| Compound | Space group | System | Theory | Remark | Equilibrium log₁₀[c_pair/(c1 c2)] in dilute solution at 100 °C (c1 and c2 for unpaired atoms, all concentrations per host atom) | Equilibrium log₁₀[c_pair/(c1 c2)] in dilute solution at 400 °C (c1 and c2 for unpaired atoms, all concentrations per host atom) |
|---|---|---|---|---|---|---|
| Al | Fm-3m | interstitial H paired with Ti substituting for Al, 108-atom host supercell | RPBE on rescaled r²SCAN geometries | not checked against measurements; takes r2SCAN's k-mesh correction, which is too large for this functional; only an order of magnitude, with no vibrational entropy | 4.0 | 2.6 |
| Cu | Fm-3m | Ru-C pair (Ru on Cu's site and interstitial C), 108-site supercell | RPBE on rescaled r²SCAN geometries | not checked against measurements; only an order of magnitude, with no vibrational entropy | 15.1 | 8.7 |